Computed values

- Ni3AgAl4 in R3m, rhombohedral: r²SCAN magnetic moment per atom 0.22 μ_B/atom
- Ni3PtPd8Tl4 in I4/mmm, tetragonal: r²SCAN magnetic moment per atom 0.18 μ_B/atom
- MnCu2Ga(1 1 0) slab in Fm-3m, cubic, 6.2 Å slab: BEEF-vdW magnetic moment per atom 0.96 μ_B/atom
- Na3CoO2(1 0 0) slab in P42/mnm, tetragonal, 13.9 Å slab: HISS magnetic moment per atom 0.33 μ_B/atom
- CoCu3(11-20) slab in P-6m2, hexagonal, 5.0 Å slab: r²SCAN magnetic moment per atom 0.46 μ_B/atom
- PuOsB4 in Cmmm, orthorhombic: PBEsol+SOC (remark: not the ground state) magnetic moment per atom 0.64 μ_B/atom
- V3PO7 in R3m, rhombohedral: HISS magnetic moment per atom 0.55 μ_B/atom
- FeCo5Pd in R3m, (11-20) surface, 6.3 Å film: GGA-PBEsol magnetic moment per atom 1.68 μ_B/atom